Calculated properties

freestanding (011)-oriented ZrO₂ thin film 16 cation layers thick, cut from the ferroelectric orthorhombic Pca2_1 phase, polar along c, both faces bare and identified by their as-cleaved polarity by r²SCAN+rVV10 (remark: not checked against measurements; the film left that phase as it relaxed, and what it became depends on the search) => mean M–(μ_3-O) bond distance on the face with negative bound charge 2.16 Å, mean QTAIM charge of O coordinated by 3 cations at the negative-polarization surface -1.32 e
a free-standing (-111) film of 5 cation layers cut from monoclinic (P21/c) HfO2, with 6 H2O taken up on each face per 44 Å² cell by r²SCAN+rVV10 (remark: not checked against measurements) => mean d(M–O_3c) at the surface 2.11 Å, avg. Bader charge of surface O (CN = 3) -1.31 e, mean d(M–O_4c) at the surface 2.17 Å, avg. Bader charge of surface O (CN = 4) -1.34 e, avg. M–OH bond length (surface OH, bound to 1 cation) 2.14 Å, average Bader charge of surface OH bonded to 1 cation -0.69 e
freestanding (001)-oriented Hf₀.₅Zr₀.₅O₂ thin film 6 cation layers thick, cut from the ferroelectric orthorhombic Pca2_1 phase, polar along c, alternating Hf/Zr cation planes, 26 Å² surface cell with 4 H₂O added per face, faces named after the polarization direction as cut by r²SCAN+rVV10 (remark: not checked against measurements; the film left that phase as it relaxed, and what it became depends on the search) => average M–O_3c bond length on the positive polar face 2.08 Å, mean net Bader charge of O coordinated to 3 metal atoms at the positive polar face -1.30 e, d_avg(OH–cation) for 2-fold coordination at the positive polar surface 2.18 Å, average Bader charge of OH coordinated to 2 cations on the positively polarized surface -0.69 e, mean Bader charge of H2O bound to no cations (at the polarization's positive face) -0.01 e